Simulation summary

Formula	Space group	System	Theory	Remark	Cell volume per atom [Å3/atom]
Al1 As3 In5 P3	P3m1	-	hybrid DFT (HSE06)	-	26
ordered ZnSn0.75Ge0.25N2	P1	at a pressure of 5 GPa	r2SCAN+D3(BJ)-ATM	-	12
Li1 Ni1 Si2 Y1	I-4m2	-	hybrid DFT (HSE06)	-	15
ordered As2Se1.5Te1.5	Cm	(100) biaxial strain, ε = -2%	rVV10	-	27
Ge3 Hf1 Mn3 Sc2	Amm2	-	PET-OMat-S (machine-learned potential)	-	16
Nb1 O4 Sr2	I4/mmm	-	MACE-MPA-0 (machine-learned potential)	-	15
Co4 Ge2 Mn3	P-3m1	-	hybrid DFT (HSE06)	doubtful	13
Se5 Sn4	I4/m	-	DFT (PBEsol)	-	27
CaBi2O4	C2/m	-	DFT (r2SCAN)	-	17
Cs2NaAsCl6	Fm-3m	-	WC	-	28
C2 N4 Ta1 Zr5	P-6m2	-	DFT (r2SCAN)	-	12
Ag1 Al2 Cu1 Te4	I-4	(100) biaxial strain, ε = +1%	DFT (r2SCAN)	-	29
HfTiIr2Zn2Ga2	P-4m2	-	DFT (r2SCAN)	-	15
ordered Mg0.2Zn0.8Se0.4S0.2Te0.4	Cm	-	DFT (r2SCAN)	-	25
H1 Mo1	P63/mmc	-	DFT (LDA)	-	8
Ga1 Si1 Sr1 Zn2	I4mm	uniaxial [100] strain of +0.8%	MACE-MPA-0 (machine-learned potential)	-	20